Calculated properties

In₂S₃, 2D sheet
functional: PW91
calculated direct band gap: 1.237 eV

HfSiC2 (P63mc)
functional: TPSS
m_h* (harmonic average over directions): 0.433 mₑ

zinc-blende SnC
functional: DFT-PBEsol
conduction-band effective mass: 0.08 mₑ

Eu3In2O5F2 (I4/mmm)
functional: DFT (r2SCAN)
net magnetic moment μ: 1.74 μB/atom

Hf2Ti2CN3 (Cm), +1.6% biaxial strain in the (001) plane
functional: revTPSS
density of states within about 0.2 eV of the Fermi energy: 0.357 states/eV per atom

InGa₇PAs₇ (Cm, #8)
functional: DFT (r2SCAN)
V/N: 23.1 A^3/atom

HfTiS₄ (P-3m1, #164)
functional: DFT (LDA)
remark: doubtful: the gap is so narrow that the bands may be crossed or inverted
calculated direct band gap: 0.286 eV

V4Zn5 (I4/mmm), +1.6% biaxial strain in the (001) plane, other dimensions held
functional: DFT (LDA)
density of states within about 0.2 eV of the Fermi energy: 0.651 states/eV per atom
ΔE vs. the undeformed cell: 7.126 meV per atom
mean biaxial stress (tension positive): 5.428 GPa